Compound & Symmetry & System & Theory & Remark & Electron-phonon resistivity at 300 K [μΩ cm] \\
\hline
BaLaZn4 & P6/mmm & - & DFT (PBEsol) & doubtful & 109 \\
Al5 Cu1 & I4/mcm, tetragonal & - & DFT (PBEsol) & - & 10 \\
LiPdP & F-43m & - & r2SCAN meta-GGA & - & 16 \\
Cu4 Hf1 Zn1 & F$\bar{4}$3m, cubic & - & DFT (PBEsol) & doubtful & 26 \\
C1 Mo1 V1 & P2$_1$/m, monoclinic & - & DFT (PBEsol) & - & 13 \\
Al3 Pd1 Sc3 Si2 & P$\bar{6}$2m, hexagonal & - & DFT (PBEsol) & - & 39 \\
ordered Hf$_{0.5}$Ti$_{0.5}$B$_2$ & Pmmm, orthorhombic & - & r2SCAN meta-GGA & - & 6 \\
Al1 Mg1 Y1 & Imma, orthorhombic & on the lattice of CaMgAl & r2SCAN meta-GGA & - & 32 \\
BaPd2Au4 & I4/mmm & - & DFT (PBEsol) & - & 17 \\
Ba1 Cu2 Mg2 & I4/mmm, tetragonal & - & r2SCAN meta-GGA & - & 17 \\
PtRu3 & Pm-3m & - & DFT (PBEsol) & - & 8 \\
Mo5 Ta3 & Im$\bar{3}$m, cubic & on the lattice of V3Mo5 & r2SCAN meta-GGA & - & 3 \\
Mo3 Ta1 W2 & P4mm, tetragonal & on the lattice of Ti2TaMo3 & DFT (PBEsol) & - & 5 \\
Al1 Cu3 & I4/mmm, tetragonal & - & DFT (PBEsol) & - & 4 \\
Al3 Nb2 Pt1 & P6$_3$/mmc, hexagonal & - & DFT (PBEsol) & - & 17 \\
Al1 C2 Nb2 Ti1 & P3m1, trigonal & - & DFT (PBEsol) & - & 33 \\